Simulation summary

compound  system  functional  remark  computed Eg (slab, before recoil) [eV]
rearranged form of bare monoclinic HfO2(001), then modified (added HCl: 5.7 per nm²)  recoil ejection of HfCl from the surface, kick along the outward normal to the group HfCl as a whole, which has 5 Hf-O and 1 Hf-Cl bonds to the surface and whose Hf lies 2.21 Å below the highest atom, 1.06 nm² cell at 0 K  r2SCAN  on a coarse k-mesh that may miss the band edges  4.10
HF-treated Si(110) (starting termination of one H per top Si, uptake of 4.8 HF per nm²)  recoil ejection of SiF3 from the surface, SiF3 recoiling as a unit along the outward normal, bound to the surface by 1 Si–Si bond, its Si initially 1.43 Å below the uppermost atom, 1.25 nm² supercell at 0 K  r2SCAN  on a coarse k-mesh that may miss the band edges  2.22
reconstructed amorphous InGaZnO4 with OH, then OH replaced by F at 3.4 per nm²  recoil ejection of InF from the surface, outward normal kick, whole InF moiety, anchored by 4 In-O and 1 In-F bonds, In 1.99 Å below the highest atom, 1.16 nm² cell, 0 K  r2SCAN  a learned potential made the glass; on a coarse k-mesh that may miss the band edges  1.98
fluorinated α-Al2O3(0001), with 15.3 bridging F per nm²  recoil ejection of O from the surface, kick 25° from the outward normal at a random open azimuth to the O atom, which has 4 O-Al bonds to the surface and lies 2.07 Å below the highest atom, 1.37 nm² cell at 0 K  r2SCAN  on a coarse k-mesh that may miss the band edges  7.76